First-principles data

With HSE06 on r2SCAN geometries, we obtain for a Ga atom (with a share of the trapped electrons; neighbours O at 1.92, 1.97 and 2.11 Å; nearest metal Ga at 2.85 Å; 3.16 Å from the defect) at interstitial H (charge -1; as a hydroxyl; nearest metals Ga at 2.5 Å, Ga at 2.5 Å, Ga at 2.7 Å, Ga at 3.2 Å and Ga at 3.2 Å) in amorphous Ga2O3 (remark: such values missed their lab check; a learned potential made the glass; metals trap two of the electrons) a C_Q(⁷¹Ga) of -33.8 MHz and a η_Q of 0.60.
Calculations on a Ga atom (bonded to 4 O and 1 H; to 5 O without the defect; 2.06 Å from the defect) at an O vacancy holding one H (charge +1; as H on metal; the missing O was bonded to 1 Ga and 3 Zn; nearest metals Zn at 1.7 Å, Zn at 2.0 Å, Ga at 2.1 Å, Zn at 2.9 Å and Ga at 3.4 Å) in amorphous ternary oxide containing gallium and zinc in a mole ratio of 1 to 1 with DFT (r2SCAN) (remark: such values missed their lab check; a learned potential made the glass) yield a C_Q(⁷¹Ga) of 28.3 MHz and a η_Q of 0.04.
Calculations on a Ga atom (bonded to 4 O at 1.82 to 1.87 Å) (the higher in coupling of 2 such) in non-crystalline In–Ga–Zn oxide with [In]:[Ga]:[Zn] = 1:4:1 (defect-free, quenched sample 8) with HSE06 on r2SCAN geometries (remark: such values missed their lab check; a learned potential made the glass) yield a C_Q(⁷¹Ga) of 13.9 MHz.
With DFT (r2SCAN), we obtain for a Ga atom (bonded to 5 O; to 4 O without the defect; 3.93 Å from the defect) at an O vacancy (charge +2; the missing O was bonded to 3 Ga; nearest metals Ga at 1.8 Å, Ga at 1.9 Å, Ga at 2.6 Å, Ga at 3.2 Å and Ga at 3.3 Å) in amorphous Ga-Zn oxide (Ga:Zn = 5:1) (remark: such values missed their lab check; a learned potential made the glass; includes a lasting rearrangement of the glass) a C_Q(⁷¹Ga) of 25.3 MHz and a η_Q of 0.39.